Calculated properties

Calculations on Sr2LiSi (Amm2) (on the lattice of Sr2CuSi) with LAK yield a theoretical band gap of 0.00 eV.